With r2SCAN meta-GGA, we obtain for a (100) film of TiNi2Al5 (about 8 Å thick (on the ordered crystal's own axes), with Ru for the outermost Al) a density of states within about 0.2 eV of the Fermi level of 0.897 states/eV per atom.
Calculations on a Ga atom occupying a Si lattice site in BaCa₂MgSi₂O₈ (space group P3̄, no. 147) (sublattice concentration 1/6) with HSE06 hybrid DFT yield a computed widest gap near the Fermi level of 5.660 eV, a computed gap between filled and empty levels of 0.844 eV, a net spin moment of the cell of 1 μB and a largest spin moment on one atom of 0.617 μB.
With DFT (PBEsol), we obtain for a neutral W vacancy (next to 3 Hf, 12 V and 1 W) in HfV₈W₃ (space group P3m1, no. 156) (36-atom supercell, elemental reference states) a formation energy of 5.9 eV.
Calculations on a (010)-oriented Pb₃Zn₂S₂Te₃ surface (space group Cm, no. 8) (film thickness 6.1 Å) with r2SCAN meta-GGA yield a surface energy of 0.4 J/m2.
With r2SCAN meta-GGA, we obtain for a neutral Zn-on-Pd antisite (site 1 of 2) in Pd3Zn2O8 (space group C2/m) (26-atom cell) a mean outward shift of the defect site's first shell of neighbours of 0.046 Å and a largest shift of a host atom of 0.089 Å.
Calculations on ordered Hf₀.₅Ti₀.₅Se₂ (space group P2/m, no. 10) with r²SCAN+D3(BJ) yield a density of 6.392 g/cm³, a mean distance to the nearest neighbour of 2.585 Å, a mean distance from Hf to its 6 nearest neighbours of 2.642 Å and a mean distance from Ti to its 6 nearest neighbours of 2.573 Å.
With DFT (PBEsol), we obtain for a (101̄0)-oriented Cs₂SnHgBr₆ surface (space group R3̄, no. 148) (film thickness 9.2 Å) (remark: doubtful: the cells may differ in a second way, such as a distortion that only some of them made, so their differences needn't come from the stated change) a computed smallest direct gap of 1.874 eV.
With HSE06 hybrid DFT, we obtain for an Ir atom occupying a Ni lattice site (site 1 of 2) in La₄Ni₃O₈ (space group Fmmm, no. 69) (sublattice concentration 1/6) (remark: doubtful: the cell isn't fully relaxed) a substitution energy of -2.0 eV.